| crystal | space group | system | functional | remark | result | expt. |
|---|---|---|---|---|---|---|
| tetragonal Nb$_{3}$In | No. 123 | Ga replacing In (Ga$_{\mathrm{In}}$), site fraction 1/8 | optB88-vdW | - | density of electronic states g(E) within roughly 0.4 eV on either side of the Fermi level 0.690 states/eV per atom | - |
| Mo$_{2}$GaC MAX phase | No. 194 | - | MS-PBEl | - | density of electronic states g(E) within roughly 0.4 eV on either side of the Fermi level 0.559 states/eV per atom | - |
| tetragonal ScZr$_{3}$Pd$_{12}$ | No. 123 | neutral Zr-on-Pd antisite (Zr$_{\mathrm{Pd}}$) (site 1 of 5), 32 atoms/cell | BEEF-vdW | - | density of electronic states g(E) within roughly 0.4 eV on either side of the Fermi level 0.347 states/eV per atom | - |
| orthorhombic copper indium sulfide (CuInS$_{2}$) | No. 62 | (010) facet, 9.5 Å thick film | PBEsol | - | E$_{vac}$ − E$_{CBM}$ 4.74 eV | CuInS2 (chalcopyrite, I-42d): electron affinity = 4.04 eV |
| rhombohedral Y$_{2}$VIr$_{3}$ | No. 166 | - | PET-OMAD-S (machine-learned potential) | - | second-order elastic constant C$_{44}$ 44.93 GPa; polycrystalline Poisson's ratio ν (Hill average) 0.319; aggregate compressional wave velocity V$_{P}$ 4.594 km s⁻¹; v$_{t}$ (polycrystal) 2.370 km s⁻¹; elastic-constant Debye temperature T$_{D}$ 305.3 K | - |
| Ba2Zn2AsSbF2 | P4mm | neutral Sb vacancy, 32-atom cell | WC | - | calculated occupied-unoccupied gap 0.000 eV | - |
| monoclinic HfMoPt$_{4}$Si$_{6}$ | No. 6 | Al replacing Si (Al$_{\mathrm{Si}}$) (next to 2 Hf, 2 Mo and 2 Pt), site fraction 1/12 | r²SCAN | - | energy of substitution 0.48 eV | - |
| monoclinic NbW$_{2}$S$_{3}$Te$_{3}$ | No. 8 | - | r2SCAN+rVV10 | - | lattice parameter a 13.69 Å; cell length b 3.418 Å; lattice parameter c 10.49 Å; density 7.596 g/cm^3; mean nearest-neighbour (NN) spacing 2.506 Å; angle β between the conventional lattice vectors a and c 123.2 ° | - |
| Mn4AlZn3 | I4/mmm | - | PBEsol | - | bulk modulus B 132 GPa | - |
| Sc3RuPt2 | P4/mmm | neutral Sc vacancy (14-fold site), 24-atom cell, from the pure elements | HSE06 | doubtful: it includes the strain energy of another functional's geometry | defect formation enthalpy ΔH$_{f}$ 4.06 eV | - |
| orthorhombic Zr$_{4}$Co | No. 72 | (010) facet, 6.3 Å thick film | PBEsol | - | density of electronic states g(E) within roughly 0.2 eV on either side of the Fermi level 1.607 states/eV per atom | - |
| InGa2AsSb2 | Imm2 | - | r²SCAN | - | lattice parameter a 4.335 Å; cell length b 12.93 Å; lattice parameter c 6.131 Å | - |
| Ta5Nb5C2N3 | P3m1 | W substituting for Ta (site 1 of 5), 20% W | rev-vdW-DF2 | - | density of electronic states g(E) within roughly 0.4 eV on either side of the Fermi level 0.407 states/eV per atom | - |
| orthorhombic BaSrCdPBi | No. 36 | - | PBEsol | - | arithmetic mean of the Voigt and Reuss shear moduli 22.25 GPa; E$_{VRH}$ 55.70 GPa; polycrystalline Poisson's ratio ν (Hill average) 0.252; aggregate compressional wave velocity V$_{P}$ 3.316 km s⁻¹; v$_{t}$ (polycrystal) 1.911 km s⁻¹; elastic-constant Debye temperature T$_{D}$ 200.1 K | - |
| tetragonal HfRh$_{2}$Ga | No. 123 | Pd replacing Rh (Pd$_{\mathrm{Rh}}$), site fraction 1/16 | MACE-MPA-0 (machine-learned potential) | - | energy of substitution 0.60 eV | - |
| Pb7S5Se2 | P-1 | - | WC | doubtful | directionally averaged hole effective mass (harmonic mean) 0.125 m_0 | - |
| monoclinic Ca$_{5}$Al$_{4}$ | No. 12 | Si replacing Al (Si$_{\mathrm{Al}}$) (next to 1 Al), site fraction 1/16 | SG4 | doubtful: it includes the strain energy of another functional's geometry | energy of substitution -0.88 eV | - |
| Ti4MnIr | P4/mmm | Ag substituting for Ir, 1 in 4 | PBEsol | doubtful | total magnetic moment per cell 0.000 μB | - |
| V6RhSi | Pm-3 | Sn substituting for Si, 1 in 4 | PBEsol | - | density of electronic states g(E) within roughly 0.4 eV on either side of the Fermi level 1.119 states/eV per atom | - |
| NiSnSb | R-3m | - | PBEsol | - | density of electronic states g(E) within roughly 0.4 eV on either side of the Fermi level 0.507 states/eV per atom; arithmetic mean of the Voigt and Reuss shear moduli 17.32 GPa; E$_{VRH}$ 49.01 GPa; second-order elastic constant C$_{11}$ 118.5 GPa; second-order elastic constant C$_{12}$ 79.63 GPa; second-order elastic constant C$_{13}$ 90.89 GPa | - |
| Ag2GeSTe2 | Cm | Zn substituting for Ag, 1 in 12 | optPBE-vdW | doubtful: it includes the strain energy of another functional's geometry | energy of substitution -0.85 eV | - |
| tetragonal Ca$_{2}$Pt$_{3}$AlGe$_{4}$ | No. 115 | neutral Pt vacancy (V$_{\mathrm{Pt}}$) (5-fold site), 30 atoms/cell | r2SCAN+SOC | - | density of electronic states g(E) within roughly 0.4 eV on either side of the Fermi level 0.366 states/eV per atom | - |
| tetragonal YNbSe$_{4}$ | No. 88 | - | PBEsol | - | Γ-point frequency of the computational cell's topmost phonon branch 293.3 cm⁻¹ | - |
| monoclinic RbBr$_{2}$Cl | No. 8 | (010) facet, 5.1 Å thick film | PBEsol | - | surface energy per unit area 0.09 J/m^2 | - |
| monoclinic barium iridate (BaIrO$_{3}$) | No. 15 | La replacing Ba (La$_{\mathrm{Ba}}$) (10-fold site), site fraction 1/6 | HSE06 | - | density of electronic states g(E) within roughly 0.4 eV on either side of the Fermi level 0.364 states/eV per atom | - |
| TaNbB2 | P4/mmm | - | WC | doubtful: it includes the strain energy of another functional's geometry | formation energy referenced to the Fm-3m phases of TaB and NbB -1.993 meV/atom | - |
| rhombohedral VMoF$_{6}$ | No. 148 | neutral Mo-on-vanadium antisite (Mo$_{\mathrm{V}}$), 32 atoms/cell | HSE06 | - | average outward displacement of the defect's nearest neighbors 0.101 Å; maximum displacement of a host atom from its unrelaxed position 0.162 Å | - |
| La2AuGa7 | P-4m2 | Ag substituting for Au, 1 in 4 | HISS | - | density of electronic states g(E) within roughly 0.4 eV on either side of the Fermi level 0.207 states/eV per atom | - |
| rhombohedral Sr$_{3}$MgY$_{3}$S$_{8}$ | No. 166 | - | SG4 | - | density of electronic states g(E) within roughly 0.4 eV on either side of the Fermi level 0.184 states/eV per atom | - |
| rhombohedral W$_{4}$C$_{3}$ | No. 166 | (11-20) facet, 6.0 Å thick film | PBEsol | - | surface energy per unit area 2.77 J/m^2 | - |
| tetragonal Pt$_{4}$NiAu | No. 123 | (101) facet, 10.7 Å thick film | HSE06 | - | magnetic moment 0.34 Bohr magnetons per atom | - |
| tetragonal CaIrFeGe$_{2}$ | No. 119 | - | r²SCAN | - | density of electronic states g(E) within roughly 0.4 eV on either side of the Fermi level 0.549 states/eV per atom; near-E$_{F}$ spin polarization -12.88 %; highest spin moment of any atom 2.803 μB | - |